First-principles data

Calculations on acetic acid adsorbed on TiN(111) surface with a full O monolayer at bulk-continuation N sites, one in three O present as O-H (0.93 nm² cell, gas at 10 Pa) with transition-state theory on rev-vdW-DF2//r2SCAN+rVV10 (remark: not checked against measurements) yield a log10(equilibrium coverage) of the molecularly adsorbed species at 250 °C, as a fraction of sites and with reactions neglected of -4.9.

Calculations on (cyclopentadienyl)tris(dimethylamido)hafnium adsorbed on a full inhibitor layer of butylamine (bound by BuNH2 → C4H11N*; 1.7 per nm²), less one molecule per cell, on non-crystalline Si3N4 with 4.3 surface NH2 and 4.3 surface NH per square nanometer (1.16 nm² cell, gas at 10 Pa) with transition-state theory on ωB97M-V//r2SCAN+rVV10 (remark: not checked against measurements; one patch of a glass that a learned potential made; the slab has a lower form; with estimated vibrations) yield a log10(equilibrium coverage) of the molecularly adsorbed species at 250 °C, as a fraction of sites and with reactions neglected of -3.5.

Calculations on butanal adsorbed on a-SiO2 slab with 4.1 surface OH per nm² (1.45 nm² cell, gas at 10 Pa) with transition-state theory on r2SCAN+rVV10 (remark: not checked against measurements; one patch of a glass that a learned potential made; the slab has a lower form) yield a log10(equilibrium coverage) of the molecularly adsorbed species at 250 °C, as a fraction of sites and with reactions neglected of -3.2.

Calculations on tetrakis(ethylmethylamido)hafnium adsorbed on a full inhibitor layer of ethanol (bound by EtOH → C2H5O* + ½ H2; 4.7 per nm²) on bare Cu(111) (1.48 nm² cell, gas at 10 Pa) with transition-state theory on optB88-vdW//r2SCAN+rVV10 (remark: not checked against measurements; with estimated vibrations) yield a log10(equilibrium coverage) of the molecularly adsorbed species at 250 °C, as a fraction of sites and with reactions neglected of -8.2.

Calculations on WCl5 adsorbed on a full inhibitor layer of acetic acid (bound by AcOH → C2H3O2* + ½ H2; 7.4 per nm²), less one molecule per cell, on bare W(110) (1.48 nm² cell, gas at 10 Pa) with transition-state theory on r2SCAN+rVV10 (remark: not checked against measurements; each molecule is taken to wait as the bound ion; the adsorbed precursor is ionized, so this holds only at about one per cell; with estimated vibrations) yield a log10(equilibrium coverage) of the molecularly adsorbed species at 400 °C, as a fraction of sites and with reactions neglected of -2.9.

With transition-state theory on optB88-vdW//r2SCAN+rVV10, we obtain for RuO4 adsorbed on a full inhibitor layer of bis(dimethylamino)dimethylsilane (bound by SiMe2(NMe2)2 → SiC6H17N2* + ½ H2; 1.9 per nm²), less one molecule per cell, on clean Ru(0001) surface (1.57 nm² cell, gas at 10 Pa) (remark: not checked against measurements; with estimated vibrations) a log10(equilibrium coverage) of the molecularly adsorbed species at 250 °C, as a fraction of sites and with reactions neglected of 0.0.

With transition-state theory on optB88-vdW//r2SCAN+rVV10, we obtain for 1-hexene adsorbed on amorphous HfO2 with 6.7 OH per nm² (1.19 nm² cell, gas at 10 Pa) (remark: not checked against measurements; one patch of a glass that a learned potential made) a log10(equilibrium coverage) of the molecularly adsorbed species at 250 °C, as a fraction of sites and with reactions neglected of -4.3.

Calculations on butanethiol adsorbed on Mo(110), with half a layer of O in threefold hollows (2×1) (1.12 nm² cell, gas at 10 Pa) with transition-state theory on r2SCAN+rVV10 (remark: not checked against measurements) yield a log10(equilibrium coverage) of the molecularly adsorbed species at 250 °C, as a fraction of sites and with reactions neglected of -0.6.

With transition-state theory on rev-vdW-DF2//r2SCAN+rVV10, we obtain for (dimethylamino)dimethyl(octyl)silane adsorbed on a-Al2O3 slab with 7.2 surface OH per nm² (2.22 nm² cell, gas at 10 Pa) (remark: not checked against measurements; crowded by its periodic images; one patch of a glass that a learned potential made; the slab has a lower form) a log10(equilibrium coverage) of the molecularly adsorbed species at 250 °C, as a fraction of sites and with reactions neglected of -5.4.